Calculated properties

Task: estimate the MS-B86bl result for AuSe<sub>2</sub>Br<sub>6</sub> [P-1].
Answer: electronic density of states near the Fermi level (within about 0.2 eV) 0.344 states/eV per atom

Q: What does TASK give for spinel ZnGa<sub>2</sub>O<sub>4</sub> [Fd-3m]?
A: The electron effective mass m* is 0.30 mₑ.

Task: estimate the HSEsol result for CrCoPt<sub>6</sub> intermetallic [P4mm] ((001) biaxial strain, ε = -1%).
Answer: net magnetization 0.0 Bohr magnetons per atom

Task: estimate the rev-vdW-DF2 result for CuO<sub>2</sub>F [C222<sub>1</sub>] ((001) biaxial strain, ε = -1%).
Answer: computed energy band gap 0.0 eV